Calculated properties

With PBEsol, we obtain for Ga5N4As (No. 44) (in the Al5N4As lattice) a lowest zone-center optical phonon frequency (negative if imaginary) of 76.29 cm⁻¹.
With HSE06, we obtain for CdPd2Cu (No. 225) a lowest zone-center optical phonon frequency (negative if imaginary) of 136.8 cm⁻¹.
Calculations on Lu2RhNi (No. 123) with r²SCAN yield a lowest zone-center optical phonon frequency (negative if imaginary) of 71.46 cm⁻¹.
With HSE06, we obtain for SbCrF6 (No. 148) (remark: doubtful: it relaxed to a cell whose proportions differ from the given one's by over 8%) a lowest zone-center optical phonon frequency (negative if imaginary) of 58.18 cm⁻¹.
With MACE-MPA-0 (machine-learned potential), we obtain for W2IrCu (I4/mmm) a lowest zone-center optical phonon frequency (negative if imaginary) of 95.97 cm⁻¹.
Calculations on Ga2S2Te (No. 9) (ε = +3% along [100], all other strain components zero) with HSE06 yield a lowest zone-center optical phonon frequency (negative if imaginary) of 55.13 cm⁻¹.
Calculations on TiSnPtSe6 (P3m1) (+1.2% biaxial strain in the (0001) plane) with r2SCAN+D3(BJ) yield a lowest zone-center optical phonon frequency (negative if imaginary) of 20.74 cm⁻¹.
Calculations on CoTaO3 (No. 148) (in the CoVO3 lattice) with PET-OMat-S (machine-learned potential) yield a lowest zone-center optical phonon frequency (negative if imaginary) of 124.9 cm⁻¹.
Calculations on TaP (No. 109) with PBEsol yield a lowest zone-center optical phonon frequency (negative if imaginary) of 144.2 cm⁻¹.
Calculations on Cr2In (No. 139) with PET-OMat-S (machine-learned potential) yield a lowest zone-center optical phonon frequency (negative if imaginary) of 145.1 cm⁻¹.
Calculations on Rh3Zn2Sb (P-3m1) (+1% uniaxial strain along [11-20]) with PBEsol yield a lowest zone-center optical phonon frequency (negative if imaginary) of 104.7 cm⁻¹.
Calculations on Cu3Y3SeS5 (No. 157) with PBEsol yield a lowest zone-center optical phonon frequency (negative if imaginary) of 32.84 cm⁻¹.
Calculations on Si4S7O (P1) (on the lattice of Ge4S7O) with r²SCAN yield a lowest zone-center optical phonon frequency (negative if imaginary) of 52.88 cm⁻¹.
With r²SCAN, we obtain for Li2ScBS4 (No. 82) (in the Li2AlBS4 lattice) a lowest zone-center optical phonon frequency (negative if imaginary) of 107.3 cm⁻¹.
With PET-MAD-S 1.6 (machine-learned potential), we obtain for WRuCu2 (No. 63) a lowest zone-center optical phonon frequency (negative if imaginary) of 37.95 cm⁻¹.
With PBEsol, we obtain for ScGaAlN3 (No. 156) (under uniaxial strain of +0.5% in the [1-100] direction) a lowest zone-center optical phonon frequency (negative if imaginary) of 130.3 cm⁻¹, a lattice thermal conductivity (κxx + κyy + κzz)/3 at 300 K of 10.02 W/(m·K), a 300 K lattice thermal conductivity (LTC) transverse to the c axis of 11.21 W/(m·K), a κph ∥ c at 300 K of 7.648 W/(m·K) and a Tr(κL)/3 at 300 K with zero isotopic mass variance of 10.05 W/(m·K).
With PBEsol, we obtain for SnGe5 (No. 156) (under 4.5 GPa pressure) a lowest zone-center optical phonon frequency (negative if imaginary) of 39.16 cm⁻¹.
With MACE-MPA-0 (machine-learned potential), we obtain for Ni4HgSb (No. 12) a lowest zone-center optical phonon frequency (negative if imaginary) of -35.65 cm⁻¹.
With r²SCAN, we obtain for MgHg2Zn3Te6 (No. 156) a lowest zone-center optical phonon frequency (negative if imaginary) of 16.88 cm⁻¹.
With PBEsol, we obtain for AlTaO4 (F-43m) a lowest zone-center optical phonon frequency (negative if imaginary) of 54.40 cm⁻¹, a mean clamped-ion dielectric constant of 2.229, a long-wavelength refractive index n∞ averaged over polarisation directions of 1.493 and a birefringence (ne − no) of 0.000.
Calculations on Ca5VO6 (No. 12) (under uniaxial strain of +1% in the [010] direction) with r²SCAN (remark: not the ground state) yield a lowest zone-center optical phonon frequency (negative if imaginary) of 187.3 cm⁻¹.
With PBEsol, we obtain for KNaCdS2 (P2/c) a lowest zone-center optical phonon frequency (negative if imaginary) of -81.38 cm⁻¹, a mean clamped-ion dielectric constant of 3.556 and a long-wavelength refractive index n∞ averaged over polarisation directions of 1.886.
With r2SCAN+rVV10, we obtain for SnMoSe4 (No. 8) a lowest zone-center optical phonon frequency (negative if imaginary) of 49.46 cm⁻¹.
With PBEsol, we obtain for zircon LuVO4 a lowest zone-center optical phonon frequency (negative if imaginary) of 92.97 cm⁻¹.
With PBEsol, we obtain for Sc3Ni2Zn (P4/mmm) a lowest zone-center optical phonon frequency (negative if imaginary) of 94.27 cm⁻¹.
Calculations on VAg3 (Pm-3m) with HSE06 yield a lowest zone-center optical phonon frequency (negative if imaginary) of 104.9 cm⁻¹.
With r²SCAN, we obtain for PbSn5Se6 (No. 12) a lowest zone-center optical phonon frequency (negative if imaginary) of -49.88 cm⁻¹.
With r²SCAN, we obtain for ordered GaP0.5Sb0.5 (No. 8) a lowest zone-center optical phonon frequency (negative if imaginary) of 51.60 cm⁻¹.
With r²SCAN, we obtain for AlBN2 (No. 31) a lowest zone-center optical phonon frequency (negative if imaginary) of 295.0 cm⁻¹, a lattice thermal conductivity (κxx + κyy + κzz)/3 at 300 K of 54.32 W/(m·K) and a Tr(κL)/3 at 300 K with zero isotopic mass variance of 55.34 W/(m·K).
With r²SCAN, we obtain for BaLa2SnO6 (No. 146) (under uniaxial strain of -3% in the [0001] direction) a lowest zone-center optical phonon frequency (negative if imaginary) of 89.89 cm⁻¹, a mean clamped-ion dielectric constant of 4.077, a long-wavelength refractive index n∞ averaged over polarisation directions of 2.019 and a birefringence (ne − no) of -0.080.
Calculations on ordered Sn0.3Si0.7 (No. 119) with MACE-MPA-0 (machine-learned potential) yield a lowest zone-center optical phonon frequency (negative if imaginary) of 34.78 cm⁻¹.
Calculations on CoMn3Ni4 (No. 123) (under uniaxial strain of +2.4% in the [110] direction) with MEAM (force field) (remark: not the ground state) yield a lowest zone-center optical phonon frequency (negative if imaginary) of 65.06 cm⁻¹.